Calculated properties

Crystal	Space group	Case	Functional	Remark	Result	lab value
CaAgBi	P63mc	(10-10) surface, 4.2 Å film	HSE06 hybrid DFT	-	ionization energy 4.24 eV	-
NbNi7	P-6m2	neutral Nb-on-Ni antisite (site 3 of 3), 24-atom cell, Nb-rich	GGA-PBEsol	-	formation energy 0.31 eV	-
PtPd2Ni5	Pmm2	neutral Pt vacancy, 32-atom cell	r2SCAN+rVV10	-	density of states within about 0.4 eV of the Fermi level 1.003 states/eV per atom; spin polarisation near the Fermi level -68.48 %; net spin moment of the cell 20.23 μB; largest spin moment on one atom 0.964 μB	-
Cu$_{4}$MnSc$_{5}$(110)	P4/mmm	t$_{film}$ = 4.5 Å	r2SCAN meta-GGA	doubtful	magnetic moment 0.29 μB per atom	-
Hf$_{4}$N$_{8}$Zr$_{3}$	C2/m	Sc substituting for Zr (site 2 of 2), sublattice concentration 1/6	HSE06 hybrid DFT	-	density of states within about 0.4 eV of the Fermi level 0.163 states/eV per atom	-
GeSc$_{4}$Se$_{2}$Sn	P2/m	-	GGA-PBEsol	-	volume 21.1 Å³ per atom	-
Cu2ZnSnS4	I-42m	-	r2SCAN meta-GGA	-	lattice constant a 5.405 Å; lattice constant c 10.84 Å	a = 5.427, c = 10.848 Å (kesterite, powder, X-ray diffraction)
BaPd2P4	I4/mmm	-	rVV10	-	formation energy -0.64 eV per atom	-
FeSbSe(010)	P2$_{1}$/c	t$_{film}$ = 12.1 Å	SCAN+rVV10	-	electron affinity 4.64 eV	-
Co$_{2}$PrSi$_{2}$	I4/mmm	-	PBEsol+SOC	-	density of states within about 0.4 eV of the Fermi level 1.777 states/eV per atom; largest spin moment on one atom 1.706 μB; largest orbital moment on one atom, in size 1.420 μB	-
Cr$_{3}$GaMn$_{2}$S$_{8}$	R$\bar{3}$m	neutral Cr-on-S antisite (next to 2 Cr, 1 Ga and 1 Mn), 28 atoms per supercell	HSE06 hybrid DFT	-	calculated gap between filled and empty levels 0.177 eV; net spin moment of the cell 4 μB; largest spin moment on one atom 4.340 μB; calculated widest gap near the Fermi level 0.325 eV	-
C$_{2}$GeHf$_{4}$S	P$\bar{6}$m2	neutral C self-interstitial, 32 atoms per supercell	r2SCAN meta-GGA	-	density of states within about 0.4 eV of the Fermi level 0.248 states/eV per atom	-
barytocalcite BaC$_{2}$CaO$_{6}$(010)	-	t$_{film}$ = 10.4 Å	HSE06 hybrid DFT	-	calculated smallest direct gap 5.599 eV	-
Ge$_{3}$Ti$_{5}$	P6$_{3}$/mcm	Sc substituting for Ge, sublattice concentration 1/12	HSE06 hybrid DFT	-	substitution energy 4.09 eV	-
Cu$_{2}$HfS$_{4}$Tl$_{2}$(010)	C2/m	t$_{film}$ = 5.6 Å	N12	-	ionization energy 4.35 eV	-
Ba$_{2}$S$_{2}$Se$_{2}$Ta	I4/mmm	-	GGA-PBEsol	-	density of states within about 0.2 eV of the Fermi level 0.473 states/eV per atom; shear modulus (Hill average) 32.22 GPa; Young's modulus (Hill average) 83.14 GPa; elastic constant C11 151.1 GPa; elastic constant C12 41.34 GPa; elastic constant C13 27.73 GPa	-